First-principles data

When an O atom (bonded to 3 In and 1 Zn; 3.25 Å from the defect) at interstitial H (charge -1; as a hydroxyl; nearest metals In at 2.6 Å, Zn at 2.6 Å, In at 2.6 Å, In at 2.9 Å and Zn at 2.9 Å) in amorphous ternary oxide containing indium and zinc in a mole ratio of 1 to 1 is calculated with LAK on r2SCAN geometries (remark: such values missed their lab check; a learned potential made the glass; metals trap two of the electrons, and in HSE06 such forms are almost never as stable as charge +1; includes a lasting rearrangement of the glass), the ¹⁷O quadrupole coupling constant (C_Q) is 2.99 MHz.

We ran PBEsol on HSE06 geometries on Sc on the Hf site in o-HfO₂ (Pca2₁) (charge +1, spin 1, about C1 symmetry, nucleus: Hf with 7 O at 2.02 to 2.25 Å, 2.25 Å from the atom with the most spin) (remark: a lower, rearranged state exists; the electron may be partly the host's own; the isotropic part lacks core polarization) and found that its ¹⁷⁷Hf isotropic hyperfine parameter a_iso is -6.31 MHz and its ¹⁷⁷Hf anisotropic hyperfine parameter b (A∥ = a + 2b) is 0.25 MHz.

We ran PBEsol on HSE06 geometries on a Cu interstitial defect next to Hf on the Si site in alpha-quartz SiO₂ (P3₂21) (charge +2, spin 1/2, about C1 symmetry, nucleus: Si with 4 O at 1.57 to 1.68 Å, 2.77 Å from the atom with the most spin) and found that its Voronoi atomic spin population ρ is -0.001 electrons.

We ran PBEsol on rescaled r2SCAN geometries on a free-standing 2.27 nm thick (110) film of MoSi₂ (I4/mmm) (number of atomic layers: 10, T: 300 K, transport axis: [11̄0]) (remark: not checked against measurements) and found that its width-normalised Sharvin conductance GSh/W is 8.81 G₀/nm, its Sharvin conductance per unit area is 0.302 ×10¹⁵ S/m², its per-area ballistic conductance ratio (G/A)/(G/A)_bulk is 2.48 and its conductivity ratio σ/σ_bulk assuming equal, constant relaxation times is 1.54.